{"compound": "SrScAgTe₂Se", "space_group": "Cmc2₁", "method": "r2SCAN meta-GGA", "formation energy from the elements [eV per atom]": -1.4}
{"compound": "PtCo₂CuAl₄", "space_group": "I4/mmm", "method": "HSE06 hybrid DFT", "remark": "doubtful: it includes the strain energy of another functional's geometry", "formation energy from the elements [eV per atom]": -0.7}
{"compound": "ordered In₀.₅Al₀.₅P₀.₇₅Sb₀.₁₂₅As₀.₁₂₅", "space_group": "Cm", "method": "DFT (PBEsol)", "formation energy from the elements [eV per atom]": -0.3}
{"compound": "Ta₅Nb₂C₇", "space_group": "R3̄m", "method": "DFT-LDA", "remark": "doubtful: it includes the strain energy of another functional's geometry", "formation energy from the elements [eV per atom]": -0.6}
{"compound": "Ca₂CdO₃", "space_group": "P3̄m1", "method": "r2SCAN-L", "remark": "doubtful: it includes the strain energy of another functional's geometry", "formation energy from the elements [eV per atom]": -2.5}
{"compound": "ordered Ba₀.₅Sr₁.₅Si₃", "space_group": "Amm2", "method": "DFT-LDA", "remark": "doubtful: it includes the strain energy of another functional's geometry", "formation energy from the elements [eV per atom]": -0.5}
{"compound": "Cd₃Hg₄STe₆", "space_group": "Cm", "method": "HSE06 hybrid DFT", "formation energy from the elements [eV per atom]": -0.4}
{"compound": "Al₂ScCd", "space_group": "I4/mmm", "method": "PET-OMAD-S (machine-learned potential)", "formation energy from the elements [eV per atom]": -0.3}